DFT results

WSTe (Pm) | MACE-MPA-0+D3(BJ) (machine-learned potential) | energy measured from that of the R3m ordering with an unlike-pair fraction of 40% 0.189 meV per atom